We ran HSE06 on r²SCAN+rVV10 geometries on Si-doped monoclinic ZrO2 (P21/c, 12.5% of cation sites) with the dopants successively filling adjacent cation planes perpendicular to the a axis of the polar phase (stress-free, Zr28Si4O64 cell) (remark: not checked against measurements) and found that its highest occupied electronic level measured from that of the polar Pca2_1 structure, with energies lined up at the anions is 0.12 eV and its conduction band edge relative to that of the polar Pca21 phase, with levels aligned at the anions is -0.03 eV. When the tetragonal P42/nmc phase of Hf0.5Zr0.5O2 with La (6.25% of cation sites) and Al (6.25% of cation sites), charge-balanced by vacancies on 3.12% of the O sublattice (stress-free, one quasi-random Hf14Zr14La2Al2O62 cell) is calculated with HSE06 on r²SCAN+rVV10 geometries (remark: not checked against measurements; the polar phase is strongly distorted; the tetragonal cell is distorted, and is tetragonal only on average), the highest occupied electronic level measured from that of the polar Pca2_1 structure, with energies lined up at the anions is -0.11 eV and the conduction band edge relative to that of the polar Pca21 phase, with levels aligned at the anions is 0.29 eV. We ran HSE06 on r²SCAN+rVV10 geometries on Sc-doped tetragonal (P42/nmc) HfO2 with Sc on 18.8% of cation sites and compensating vacancies on 4.69% of O sites (stress-free, one quasi-random Hf26Sc6O61 cell) (remark: not checked against measurements; the polar phase is strongly distorted; a more distorted form of the stress-free polar phase is lower; the tetragonal cell is distorted, and is tetragonal only on average; nearer to cubic than to tetragonal) and found that its highest occupied electronic level measured from that of the polar Pca2_1 structure, with energies lined up at the anions is -0.17 eV and its conduction band edge relative to that of the polar Pca21 phase, with levels aligned at the anions is 0.29 eV. We ran HSE06 on r²SCAN+rVV10 geometries on antipolar orthorhombic (Pbca) HfO2 with Zr on 75% of the cation sites, with the dopants filling adjacent cation planes in turn, normal to the polar phase's b axis (stress-free, Zr24Hf8O64 cell) (remark: not checked against measurements) and found that its highest occupied electronic level measured from that of the polar Pca2_1 structure, with energies lined up at the anions is -0.13 eV and its conduction band edge relative to that of the polar Pca21 phase, with levels aligned at the anions is -0.18 eV.